Within HSE06@PBE, ordered Mg$_{0.75}$Hg$_{0.25}$S$_{0.5}$Se$_{0.5}$ (#8) (in the Cd$_{3}$HgS$_{2}$Se$_{2}$ lattice) is found to have a theoretical band gap E$_{g}$ of 1.96 eV.
ordered PbSn$_{0.75}$Ge$_{0.25}$ (#215) was studied in MACE-MPA-0 (machine-learned potential), where its E$_{f}$ equals 0.21 eV/atom.
Within rev-vdW-DF2, MoSeTe (#187) (under biaxial strain of +1.2% in the (0001) plane) is found to have a cell volume per atom of 23.2 A^3/atom.
Within optB86b-vdW, SnSi$_{5}$ (#44) (at 1.5 GPa) (remark: doubtful: the gap is so narrow that the bands may be inverted) is found to have a m$_{h}$* (harmonic average over directions) of 0.195 m0.
Within mBJ, Be$_{2}$KBO$_{3}$F$_{2}$ (#155) (+1.6% strain along the [11$\bar{2}$0] axis, no transverse cell relaxation) is found to have an electron band mass of 0.69 m0.
Within PBEsol, La$_{3}$Se$_{4}$Br (#12) is found to have a theoretical direct band gap of 0.715 eV.
Within PET-OMAD-S+D3(BJ) (machine-learned potential), InScO$_{3}$ (#161) (under biaxial strain of +1.5% in the (10$\bar{1}$0) plane, other dimensions fixed) is found to have a strain energy of 6.134 meV/atom and an average of the two in-plane principal stresses (tension taken as positive) of 5.282 GPa.
CaCN$_{2}$ (#166) (under biaxial strain of +1% in the (0001) plane, other dimensions fixed) was studied in PBEsol, where its min. optical phonon freq. at Γ (imag. as negative) equals 241.9 1/cm, its mean electronic dielectric constant ε$_{∞}$ equals 3.413 and its orientationally averaged refractive index in the long-wavelength limit equals 1.847.
SnAs$_{2}$Te$_{4}$ (#119) was studied in PET-OMAD-S (machine-learned potential), where its cell volume per atom equals 28.9 A^3/atom.
Si4GeC3 (P-43m) (+1% biaxial strain in the (001) plane) was studied in PBEsol, where its crystallographic density D$_{x}$ equals 3.574 g/cm3, its mean nearest-neighbour (NN) spacing equals 2.001 Å, its shortest bond length from Si to its first coordination sphere equals 1.969 Å, its longest Si–X distance (X = first-shell neighbor) equals 2.219 Å and its lattice strain perpendicular to the (001) planes equals -0.814 %.
A nanosheet of NiO (in-plane uniaxial ε = +2.4%, ⊥ shortest lattice translation) was studied in MS2, where its density of electronic states g(E) within roughly 0.2 eV on either side of the Fermi level equals 0.451 states/eV per atom, its near-E$_{F}$ spin polarization equals -42.28 % and its largest atomic spin magnetic moment equals 1.164 Bohr magnetons.
TaZrC$_{2}$ (#123) was studied in PBEsol, where its unit-cell parameter a equals 3.218 Å, its unit-cell edge length c equals 4.525 Å, its crystallographic density D$_{x}$ equals 10.49 g/cm3 and its mean nearest-neighbour (NN) spacing equals 2.263 Å.